Simulation summary

[r²SCAN+SOC] Ba2Tl2O5 (Ima2), +1.2% biaxial strain in the (001) plane: E_strain = 2.304 meV atom⁻¹, avg. in-plane stress (+ = tension) = 1.678 GPa
[rVV10] Sc3AsS2Se4 (Cm), +1.5% uniaxial strain along [010]: lowest Γ-point phonon frequency excluding acoustic modes (imaginary reported as negative) = 59.32 cm^-1
[EAM (force field)] TaMo5 (C2/m): atomic volume = 15.9 A^3/atom
[vdW-DF-cx] Al4NP3 (Cm): hole effective mass (harmonic mean over directions) = 0.370 m_0
[DFT (r2SCAN)] Zr2NiSn (P21/m): atomic volume = 20.0 A^3/atom
[r²SCAN+SOC] iron monoboride (P-6m2): electronic DOS in a window of about ±0.2 eV centered on the Fermi energy = 0.409 states/eV per atom
[DFT-PBEsol] Al4SnAs2Se (I-42m) (remark: doubtful: two programs disagree under PBEsol): atomic volume = 24.7 A^3/atom
[HSE06+D3(BJ)] In3GaBi4S4 (P1): theoretical bandgap = 0.79 eV
[DFT (r2SCAN)] Ca4N2ClI (P-6m2), at 2 GPa: atomic volume = 20.2 A^3/atom
[N12] ScPt2Zn3 (P6/mmm) (remark: without LO-TO splitting): highest phonon wavenumber at q = 0 (without LO–TO splitting) = 296 cm^-1
[DFT (r2SCAN)] Au5AgZn (P4/mmm): ρ(300 K) = 7.1 μΩ-cm
[SOGGA] Zn2HgSe2Te (Cm), +0.75% shear strain between [100] and [010]: lowest Γ-point phonon frequency excluding acoustic modes (imaginary reported as negative) = 18.40 cm^-1